Li₃Bi (P6₃/mmc), (0001) slab, 8.5-Å-thick slab by PBEsol → valence band maximum below the vacuum level 3.11 eV; vs expt.: Li3Bi (Fm-3m): ionisation energy = 3.6 eV (photoemissive threshold)